Computed values

ε-GaTe | r²SCAN+rVV10 | mean Bader charge (Ga) 0.49 e | mean Bader charge (Te) -0.49 e
Mg4RhPt (C2/m) | r²SCAN | mean Bader charge (Mg) 1.48 e | mean Bader charge (Rh) -2.94 e | mean Bader charge (Pt) -2.98 e
CaPt2Al3 (C2/m) | r²SCAN | mean Bader charge (Ca) 1.43 e | mean Bader charge (Pt) -3.33 e | mean Bader charge (Al) 1.74 e
orthorhombic BiVO$_4$ | r²SCAN | mean Bader charge (Bi) 2.12 e | mean Bader charge (V) 2.26 e | mean Bader charge (O) -1.09 e
LaZnF5 (C2/c) | r²SCAN | mean Bader charge (La) 2.39 e | mean Bader charge (Zn) 1.54 e | mean Bader charge (F) -0.78 e
Tl$_2$CrBr$_4$ (I4/mmm) | r²SCAN+U+rVV10 | mean Bader charge (Tl) 0.73 e | mean Bader charge (Cr) 1.25 e | mean Bader charge (Br) -0.68 e
TlPdPS$_4$ (I4/mcm) | r²SCAN+rVV10 | mean Bader charge (Tl) 0.67 e | mean Bader charge (Pd) 0.39 e | mean Bader charge (P) 1.50 e | mean Bader charge (S) -0.64 e
Zr$_3$Cu$_4$Zn$_4$ (C2/m) | r²SCAN | mean Bader charge (Zr) 1.44 e | mean Bader charge (Cu) -0.62 e | mean Bader charge (Zn) -0.45 e
Ag$_2$PbSnBr$_6$ (R$\bar{3}$) | r²SCAN+rVV10 | mean Bader charge (Ag) 0.51 e | mean Bader charge (Pb) 1.21 e | mean Bader charge (Sn) 1.20 e | mean Bader charge (Br) -0.57 e
Ba5Zn6 (Cmmm) | r²SCAN | mean Bader charge (Ba) 1.02 e | mean Bader charge (Zn) -0.85 e
Sr$_2$Rh$_4$IrSn$_3$ (P$\bar{4}$m2) | r²SCAN | mean Bader charge (Sr) 1.42 e | mean Bader charge (Rh) -0.78 e | mean Bader charge (Ir) -0.64 e | mean Bader charge (Sn) 0.30 e
Na$_2$RaCoV$_2$O$_8$ (P$\bar{3}$) | r²SCAN+U | mean Bader charge (Na) 0.89 e | mean Bader charge (Ra) 1.67 e | mean Bader charge (Co) 1.49 e | mean Bader charge (V) 2.23 e | mean Bader charge (O) -1.18 e
Sc$_3$Sn (I4/mmm) | r²SCAN | mean Bader charge (Sc) 0.73 e | mean Bader charge (Sn) -2.20 e
ZnGaCr4Se8 (F-43m) | r²SCAN | mean Bader charge (Zn) 0.82 e | mean Bader charge (Ga) 1.01 e | mean Bader charge (Cr) 1.25 e | mean Bader charge (Se) -0.86 e
Zr$_5$CuAl$_2$ (Pbam) | r²SCAN | mean Bader charge (Zr) 0.74 e | mean Bader charge (Cu) -1.20 e | mean Bader charge (Al) -1.24 e
C15H21N2P (P-1) | r²SCAN+rVV10 | mean Bader charge (C) -0.12 e | mean Bader charge (H) 0.09 e | mean Bader charge (P) 3.10 e | mean Bader charge (N) -1.56 e
Rb$_4$NaCr$_3$Br$_{12}$ (Im$\bar{3}$m) | r²SCAN+U+rVV10 | mean Bader charge (Rb) 0.87 e | mean Bader charge (Na) 0.87 e | mean Bader charge (Cr) 1.37 e | mean Bader charge (Br) -0.70 e
NpAuGa (P6$_3$/mmc) | r²SCAN | mean Bader charge (Np) 1.49 e | mean Bader charge (Au) -1.35 e | mean Bader charge (Ga) -0.14 e
C$_{10}$H$_8$FeN$_4$O$_2$ (P$\bar{1}$) | r²SCAN+rVV10 | mean Bader charge (Fe) 1.13 e | mean Bader charge (C) 0.20 e | mean Bader charge (O) -0.52 e | mean Bader charge (N) -0.71 e | mean Bader charge (H) 0.09 e
Li$_2$CaZrF$_8$ (I$\bar{4}$) | r²SCAN | mean Bader charge (Li) 0.92 e | mean Bader charge (Ca) 1.70 e | mean Bader charge (Zr) 2.90 e | mean Bader charge (F) -0.80 e
ZrWGe (Pnma) | r²SCAN | mean Bader charge (Zr) 1.44 e | mean Bader charge (W) -0.19 e | mean Bader charge (Ge) -1.25 e
NiW$_3$(PO$_4$)$_6$ (P1) | r²SCAN+U | mean Bader charge (Ni) 1.51 e | mean Bader charge (W) 3.15 e | mean Bader charge (P) 3.90 e | mean Bader charge (O) -1.43 e
V$_5$Pt (C2/m) | r²SCAN | mean Bader charge (V) 0.36 e | mean Bader charge (Pt) -1.82 e
La$_2$Ni$_3$IrSi$_4$ (P4mm) | r²SCAN | mean Bader charge (La) 1.56 e | mean Bader charge (Ni) -0.58 e | mean Bader charge (Ir) -1.99 e | mean Bader charge (Si) 0.15 e